First-principles data

Crystal  System  Functional  Remark  Oxygen-17 quadrupolar coupling C_Q [MHz]
non-crystalline In-Ga oxide of metal composition In:Ga = 1:2  O atom (bonded to 1 In and 2 Ga; 3.02 Å from the defect) at interstitial H (charge +1; as a hydroxyl; nearest metals Ga at 2.5 Å, Ga at 2.7 Å, Ga at 2.7 Å, In at 2.7 Å and Ga at 3.3 Å)  LAK on r2SCAN geometries  such values missed their lab check; a learned potential made the glass  3.49
a-In–Ga–Zn–O with cation ratio In:Ga:Zn = 1:2:1  O atom (bonded to 2 In, 1 Ga and 1 Zn; 2.75 Å from the defect) at an O vacancy holding one H (charge +1; as H on metal; the missing O was bonded to 1 In and 2 Zn; nearest metals Zn at 1.9 Å, In at 1.9 Å, Zn at 1.9 Å, Ga at 3.5 Å and Ga at 3.7 Å)  LAK on r2SCAN geometries  such values missed their lab check; a learned potential made the glass; includes a lasting rearrangement of the glass  -1.68